Simulation summary

Calculations on tetragonal Co2HfSi2 (I4/mmm) with DFT-LDA yield a density of states within about 0.4 eV of the Fermi level of 0.554 states/eV per atom.
Calculations on rhombohedral In2GaAlS6 (R3) with PET-OMat-S+D3(BJ) (machine-learned potential) yield an elastic Debye temperature of 310.4 K.
Calculations on the (110) surface plane of orthorhombic Cd3SSe2 (Cmc2_1) (12.7 Å film) with DFT (PBE) yield a mean distance to the nearest neighbour of 2.583 Å, a distance between the film's outermost nuclei of 12.30 Å and a shortest distance between two atoms of 2.477 Å.
With HSEsol, we obtain for a 2D sheet of monoclinic HfSSe (P2_1/m) (2 layers) an electron affinity of 5.02 eV.
With DFT (PBE), we obtain for monoclinic Al4AsPSb2 (Pm) a calculated widest gap near the Fermi level of 0.705 eV and a calculated gap between filled and empty levels of 0.705 eV.
Calculations on a neutral S vacancy in antifluorite Na2S (Fm-3m) (48-atom cell) with DFT (PBEsol) yield a mean outward shift of the defect site's first shell of neighbours of 0.042 Å and a largest shift of a host atom of 0.042 Å.
With vdW-DF-cx, we obtain for a neutral W vacancy in 2H-WS2 (P63/mmc) (24-atom cell, W-rich) (remark: doubtful: it includes the strain energy of another functional's geometry) a defect formation energy of 6.32 eV.
With MACE-MPA-0 (machine-learned potential), we obtain for tetragonal BaCaTi2O6 (P4/mmm) a volume of 12.4 Å³ per atom.
With vdW-DF-cx, we obtain for a sheet of Bi4InSbTe9 (Cm) (1 layer) (remark: doubtful) an ionization potential of 5.22 eV.
Calculations on a neutral Ge-on-Ga antisite defect in hexagonal CaGaGe (P6_3/mmc) (36-atom cell) with DFT (PBEsol) yield a mean outward shift of the defect site's first shell of neighbours of 0.087 Å and a largest shift of a host atom of 0.378 Å.
With DFT (PBE), we obtain for Na4TaSb3O12 (P-1) a volume of 11.9 Å³ per atom.
Calculations on a 2D sheet of monoclinic BiSbSeTe2 (P2_1/m) (2 layers) with DFT (PBE) yield an electron affinity of 4.50 eV.